* InAl2As2Sb in Imm2: DFT (PBEsol) (remark: doubtful) hole mass (harmonic mean over directions) 0.406 m_e